| crystal | space group | case | method | remark | result |
|---|---|---|---|---|---|
| alpha-Al2O3 | R-3c | P substituting for Al, total magnetic moment 1 μB for q = +1 and 0 μB for q = 0 | HISS | one charge is never the lowest (negative U) | total mass-weighted distortion ΔQ (+1/0) 1.70 amu^½ Å; ΔR_max between charge states +1 and 0 0.15 Å |
| zinc blende GaAs | - | Ti substituting for Ga, total magnetic moment 1 μB for q = 0 and 2 μB for q = -1 | DD-r²SCAN | - | total mass-weighted distortion ΔQ (0/-1) 1.25 amu^½ Å; ΔR_max between charge states 0 and -1 0.04 Å |
| beta-Si3N4 | P63/m | Re on Si's site, net spin 1 μB at charge -2 and 0 μB at charge -3 | HISS | one charge is never the lowest (negative U) | total mass-weighted distortion ΔQ (-2/-3) 2.91 amu^½ Å; ΔR_max between charge states -2 and -3 0.41 Å |
| an O vacancy near the interface of amorphous HfO2 on amorphous In3GaZn2O8 | - | 4.0 Å into the amorphous In3GaZn2O8 from interface 1, at a site bonded to 3 In + 1 Zn | HSE06 | one site in one model; one charge is only metastable; the glass itself may hold the carrier; the defect moves or rebonds away from this site; not converged with the cell's size; a lower structure may be missing; this method missed its lab check; includes rebonding | mass-weighted distortion ΔQ (+2/0) 15.5 amu^½ Å |
| V_O defect in the interface region of a-Al2O3 on a-InGaZn4O7 | - | site in the amorphous Al2O3 film, 1.9 Å off interface 1, CN = 4 (Al) | HSE06 | one site in one model; one charge is only metastable; not converged with the cell's size; a lower structure may be missing; this method missed its lab check; includes rebonding | mass-weighted distortion ΔQ (+2/0) 11.5 amu^½ Å |
| alpha-quartz SiO2 | - | S substituting for O, total magnetic moment 0 μB for q = +2 and 1 μB for q = +1 | DD-r²SCAN | it has rearranged away from the named sites; the same atoms are lower as another defect | total mass-weighted distortion ΔQ (+2/+1) 9.56 amu^½ Å; ΔR_max between charge states +2 and +1 0.77 Å |
| wurtzite GaN | P63mc | O interstitial, total magnetic moment 1 μB for q = +1 and 0 μB for q = 0 | DD-r²SCAN | the same atoms are lower as another defect | total mass-weighted distortion ΔQ (+1/0) 3.52 amu^½ Å; ΔR_max between charge states +1 and 0 0.41 Å |
| monoclinic HfO2 | - | Ti interstitial, total magnetic moment 0 μB for q = +2 and 1 μB for q = +1 | DD-r²SCAN | the spin is unsure; a lower electronic state was found | total mass-weighted distortion ΔQ (+2/+1) 1.87 amu^½ Å; ΔR_max between charge states +2 and +1 0.14 Å |
| InGaZnO4 | P2/m | W on Ga's site, with its cations ordered, net spin 0 μB at charge +3 and 1 μB at charge +2 | HSE06 | - | total mass-weighted distortion ΔQ (+3/+2) 2.42 amu^½ Å; ΔR_max between charge states +3 and +2 0.08 Å |
| oxygen vacancy near the Al2O3/GaN(0001) interface | - | a-Al2O3/GaN(0001) Ga-face, interface 1, 4.8 Å into the a-Al2O3, site bonded to 3 Al | HSE06 | one site in one model; a lower structure may be missing; this method missed its lab check; includes rebonding | mass-weighted distortion ΔQ (+2/0) 16.9 amu^½ Å |
| 4H-SiC | P63mc | Be substituting for C, at a cubic (k) C lattice site, total spin moment 2 μB in the 0 charge state and 1 μB in the -1 charge state | HISS | the same atoms are lower as another defect; the spin is unsure | total mass-weighted distortion ΔQ (0/-1) 0.96 amu^½ Å; ΔR_max between charge states 0 and -1 0.08 Å |
| diamond cubic Si | Fd-3m | Si vacancy, total magnetic moment 1 μB for q = -1 and 0 μB for q = -2 | r²SCAN | the spin is unsure | total mass-weighted distortion ΔQ (-1/-2) 6.32 amu^½ Å; ΔR_max between charge states -1 and -2 0.83 Å |
| HfZrO4 | Pc | Cu substituting for Hf, total magnetic moment 2 μB for q = -1 and 1 μB for q = -2 | r²SCAN | - | total mass-weighted distortion ΔQ (-1/-2) 2.02 amu^½ Å; ΔR_max between charge states -1 and -2 0.25 Å |
| monoclinic Ga2O3 | - | O vacancy, at the O site with 3 Ga neighbors (average distance 1.87 Å), spin moment 1 μB in the +1 charge state and 0 μB in the 0 charge state, with the +1 charge state in a metastable structure | DD-r²SCAN | one charge is never the lowest (negative U) | total mass-weighted distortion ΔQ (+1/0) 3.54 amu^½ Å; ΔR_max between charge states +1 and 0 0.26 Å |
| m-ZrO2 | - | Hg substituting for Zr, spin state with total moment 0 μB for defect charge 0 and 1 μB for defect charge -1, metastable form of the defect at charge 0 | HSE06 | one charge is never the lowest (negative U) | total mass-weighted distortion ΔQ (0/-1) 2.99 amu^½ Å; ΔR_max between charge states 0 and -1 0.23 Å |
| Si2N2O | Cmc21 | vacancy of Si, net spin 1 μB at charge -1 and 0 μB at charge -2, in a metastable form at charge -1 | HSE06 | one charge is never the lowest (negative U) | total mass-weighted distortion ΔQ (-1/-2) 1.47 amu^½ Å; ΔR_max between charge states -1 and -2 0.13 Å |
| diamond-cubic Ge | - | substitutional Rh, total magnetic moment 1 μB for q = 0 and 0 μB for q = -1 | HSE06 | - | total mass-weighted distortion ΔQ (0/-1) 3.73 amu^½ Å; ΔR_max between charge states 0 and -1 0.17 Å |
| an N vacancy near the interface of Si3N4 on Si(001) | - | 3.2 Å into the amorphous Si3N4 from interface 1, at a site bonded to 3 Si | HSE06 | one site in one model; the defect moves or rebonds away from this site; this method missed its lab check; includes rebonding | mass-weighted distortion ΔQ (+1/-1) 8.8 amu^½ Å |
| Si dangling bond (three O back bonds) near the interface of SiO2 with the polar faces of 4H-SiC | - | 4.6 Å into a-SiO2 from interface 1, SiO2/4H-SiC(0001) (Si face) | HSE06 | one site in one model; this method missed its lab check; includes rebonding | mass-weighted distortion ΔQ (+1/0) 6.7 amu^½ Å |
| bixbyite In2O3 | Ia-3 | Al on In's site, on the In site with 6 O neighbours at a mean 2.19 Å, net spin 1 μB at charge +1 and 0 μB at charge 0, in a metastable form at charge 0 | HISS | - | total mass-weighted distortion ΔQ (+1/0) 3.20 amu^½ Å; ΔR_max between charge states +1 and 0 0.29 Å |
| wurtzite ZnO | P63mc | N substituting for O, total magnetic moment 2 μB for q = +3 and 1 μB for q = +2 | HISS | one charge is never the lowest (negative U) | total mass-weighted distortion ΔQ (+3/+2) 3.69 amu^½ Å; ΔR_max between charge states +3 and +2 0.23 Å |
| O interstitial near the amorphous SiO2/amorphous InGaZnO4 interface | - | 1.1 Å from interface 2 in a-InGaZnO4, bonded to 3 In for q = +2 and to 1 Ga + 2 Zn for q = -2 | HSE06 | one site in one model; the glass itself may hold the carrier; the defect moves or rebonds away from this site; not converged with the cell's size; this method missed its lab check; includes rebonding | mass-weighted distortion ΔQ (0/-2) 24.4 amu^½ Å |
| an O vacancy near the interface of HfO2/SiO2 on Si(001) | - | 0.1 Å into the amorphous SiO2 from interface 1, the upper (001) face of Si against SiO2, at a site bonded to 2 Si | HSE06 | one site in one model; one charge is only metastable; this method missed its lab check; includes rebonding | mass-weighted distortion ΔQ (0/-2) 9.6 amu^½ Å |
| vacant O site near the interface of the Hf0.5Zr0.5O2/SiO2 stack on the (001) face of Si | - | 0.9 Å into the amorphous Hf0.5Zr0.5O2 from interface 3, the second interface of SiO2 with Hf0.5Zr0.5O2, at a site bonded to 1 Si + 2 Zr | HSE06 | one site in one model; the glass itself may hold the carrier; includes a wider rearrangement of the stack; not converged with the cell's size; a lower structure may be missing; this method missed its lab check; includes rebonding | mass-weighted distortion ΔQ (+2/0) 21.8 amu^½ Å |